DFT results

We ran r²SCAN+D3(BJ) on LaScH2I4 [C2/m] (remark: doubtful) and found that its electron effective mass m* is 1.86 m_e. We ran LDA on a Va_As[0] center (site 3 of 4) in monoclinic As2 Be1 [P21/c, no. 14] (As-rich limit, 48-atom supercell) (remark: doubtful: it includes the strain energy of another functional's geometry) and found that its defect formation enthalpy ΔH_f is 2.9 eV. When NiAs-type MgSe [P63/mmc] is calculated with LDA (remark: doubtful: it includes the strain energy of another functional's geometry), the enthalpy of formation is -1.3 eV per atom. As measured, MgSe (phase not stated) has a formation enthalpy of -65.2 kcal/mol (298 K). When tetragonal Ba4 Bi1 Se2 [I41/amd, no. 141] is calculated with HSE06 (remark: doubtful: the average over energy may be far from the value at the Fermi level itself, and can even change the other way), the average DOS within approximately ±0.4 eV of the Fermi level is 0.570 states/eV per atom. When the (11-20) surface of HfNi2As2 [P-3m1] (3.9 Å film) is calculated with MACE-MPA-0 (machine-learned potential), the surface energy per unit area is 1.1 J/m². When rhombohedral ordered In0.25Al0.75As0.75Sb0.25 [R3m, no. 160] is calculated with r²SCAN, the enthalpy of formation is -0.4 eV per atom. When tetragonal Al4 As1 Bi1 P2 [I-4, no. 82] is calculated with HSE06, the enthalpy of formation is -0.5 eV per atom. We ran HSE06 on a Cu_Pd center in tetragonal Ba4 P2 Pd1 [I-42d, no. 122] (1 out of 4) and found that its theoretical max. energy gap near E_F is 0.911 eV and its theoretical gap between the highest occupied and lowest unoccupied levels is 0.000 eV. We ran HSE06 on rhombohedral In1 Mg2 O6 Sb1 [R3, no. 146] and found that its theoretical max. energy gap near E_F is 4.155 eV and its theoretical gap between the highest occupied and lowest unoccupied levels is 4.155 eV. We ran PBEsol on RbIn3 [I-4m2] and found that its atomic volume is 34 Å³ per atom. When a Va_Mg[0] center in orthorhombic In1 Mg1 Sc2 [Cmcm, no. 63] (supercell of 32 atoms) is calculated with r²SCAN, the average DOS within approximately ±0.4 eV of the Fermi level is 0.771 states/eV per atom. When a (10-10)-oriented hexagonal Mg2 Ni1 Si1 surface [P63/mmc, no. 194] (10.6 Å thin film) is calculated with v2-sregTM, the work function is 3.5 eV.